Calculated properties

Q: What does transition-state theory on rev-vdW-DF2//r²SCAN+rVV10 give for the reaction [C6H5S]* + Ru(tmm)(CO)3 → [C6H5S]Ru(tmm)(CO)2* + CO (Ru(tmm)(CO)3 = tricarbonyl(trimethylenemethane)ruthenium) at a full inhibitor layer of benzenethiol (bound by PhSH → C6H5S* + ½ H2; 5.4 per nm²), less one molecule per cell, on bare Cu(111) slab (1.48 nm² periodic slab, gas held at 10 Pa) (remark: not checked against measurements; a lower path may exist; from a constrained structure, not a true saddle; the final products' energy is unknown; with estimated vibrations)?
A: The log10 of the net turnover frequency in s⁻¹ at 150 °C, neglecting competing reactions is -53.9, the log10 of the net turnover frequency in s⁻¹ at 250 °C, neglecting competing reactions is -43.8 and the log10 of the net turnover frequency in s⁻¹ at 350 °C, neglecting competing reactions is -36.9.

Q: What does rev-vdW-DF2//r²SCAN+rVV10 give for the reaction [C5H9O2]* + HfCl4 → Cl* + [C5H9O2]HfCl3* at a full inhibitor layer of pivalic acid (bound by tBuCOOH + OH* → C5H9O2* + H2O; 3.3 per nm²) on amorphous HfO2 with 6.7 OH per nm² (1.19 nm² cell) (remark: not checked against measurements; one patch of a glass that a learned potential made)?
A: The energy change of reaction from isolated reactants to adsorbed products is -0.98 eV.

Task: estimate the transition-state theory on optB88-vdW//r²SCAN+rVV10 result for the reaction Mo(cht)(CO)3 → Mo(cht)(CO)2* + CO* (Mo(cht)(CO)3 = tricarbonyl(cycloheptatriene)molybdenum) at a full inhibitor layer of ethanol (bound by EtOH → C2H5O* + ½ H2; 6.7 per nm²), less one molecule per cell, on bare W(110) slab (1.48 nm² periodic slab, gas held at 10 Pa) (remark: not checked against measurements; a higher saddle may lie on the way; a spectator ligand has slipped on or left its metal; from a constrained structure, not a true saddle; the reference layer relaxed to a lower form; with estimated vibrations).
Answer: lg(k/s⁻¹) for the reaction starting from the adsorbed state, 250 °C -12.0

Q: What does transition-state theory on r²SCAN+rVV10 give for the reaction [C6H17N2Si]* + HfCp2Me2 → Me* + [C6H17N2Si]Hf(C5H5)2Me* (HfCp2Me2 = bis(cyclopentadienyl)dimethylhafnium) at a full inhibitor layer of bis(dimethylamino)dimethylsilane (bound by SiMe2(NMe2)2 → SiC6H17N2* + ½ H2; 1.9 per nm²) on bare Ru(0001) slab (1.57 nm² periodic slab, gas held at 10 Pa) (remark: not checked against measurements; an unconfirmed saddle; with estimated vibrations)?
A: The log10 of the net turnover frequency in s⁻¹ at 150 °C, neglecting competing reactions is -21.4, the log10 of the net turnover frequency in s⁻¹ at 250 °C, neglecting competing reactions is -18.0 and the log10 of the net turnover frequency in s⁻¹ at 350 °C, neglecting competing reactions is -16.1.

Task: estimate the rev-vdW-DF2//r²SCAN+rVV10 result for the reaction O-H* + Cu(dmap)2 → O-Cu(dmap)* + Hdmap (Cu(dmap)2 = bis(1-dimethylamino-2-propoxo)copper) on SiOCH model surface of methylated a-SiO2 (2.8 Si-CH3/nm², 1.4 OH/nm²) (A = 1.45 nm² per cell) (remark: r2SCAN+rVV10 missed its lab check on barriers; one patch of a glass that a learned potential made; the slab may have a lower form).
Answer: activation barrier from the adsorbed state 0.45 eV and apparent barrier (transition state vs. separated reactants) -0.85 eV

Q: What does optB88-vdW//r²SCAN+rVV10 give for MoO2Cl2 adsorbed on a full inhibitor layer of butanoic acid (bound by nPrCOOH + OH* → C4H7O2* + H2O; 4.5 per nm²), less one molecule per cell, on amorphous Al2O3 surface bearing 7.2 OH groups per nm² (A = 1.11 nm² per cell) (remark: not checked against measurements; one patch of a glass that a learned potential made; the reference layer relaxed to a lower form; the slab has a lower form)?
A: The adsorption energy for molecular (undissociated) adsorption, negative if favorable is -1.31 eV.

Q: What does transition-state theory on optB88-vdW//r²SCAN+rVV10 give for the reaction C2H5S* → C2H4 + S* + H* at a full inhibitor layer of diethyl sulfide (bound by Et2S → C2H5S* + C2H5*; 2.2 per nm²) on bare TiN(100) (1.78 nm² cell) (remark: r2SCAN+rVV10 missed its lab check on layers' densities and losses; with estimated vibrations)?
A: The log10 of the net turnover frequency in s⁻¹ at 150 °C, neglecting competing reactions is -8.5, the log10 of the net turnover frequency in s⁻¹ at 250 °C, neglecting competing reactions is -4.3, the log10 of the net turnover frequency in s⁻¹ at 350 °C, neglecting competing reactions is -1.5 and the log10 of the net turnover frequency in s⁻¹ at 450 °C, neglecting competing reactions is 0.6.

Q: What does transition-state theory on ωB97M-V//r²SCAN+rVV10 give for the reaction Si-H* + Hf(NMe2)4 → Si-NMe2* + HfH(NMe2)3 (Hf(NMe2)4 = tetrakis(dimethylamido)hafnium) on β-Si3N4(0001) surface terminated with 6.0 Si-H and 6.0 NH groups per nm² (1.50 nm² periodic slab, gas held at 10 Pa) (remark: r2SCAN+rVV10 missed its lab check on sticking probabilities; with estimated vibrations)?
A: The log10 of the net turnover frequency in s⁻¹ at 150 °C, neglecting competing reactions is -11.8, the log10 of the net turnover frequency in s⁻¹ at 250 °C, neglecting competing reactions is -10.9, the log10 of the net turnover frequency in s⁻¹ at 350 °C, neglecting competing reactions is -10.3 and the log10 of the net turnover frequency in s⁻¹ at 450 °C, neglecting competing reactions is -9.8.